Calculated properties

1. PbTl$_2$HgBr$_4$ in C2/m, monoclinic, biaxially strained by -0.75% in the (010) plane: DFT-PBEsol lowest optical phonon at the zone centre (negative if imaginary) 14.23 cm⁻¹, mean electronic relative permittivity 6.444, long-wavelength refractive index (mean over directions) 2.538